Br6NbV (Fm-3m), at 3 GPa; PBEsol; magnetic moment: 0.2 μB/atom
CrIr6V (P4/mmm); HSE06 (remark: doubtful: it includes the strain energy of another functional's geometry); formation energy: -0.4 eV/atom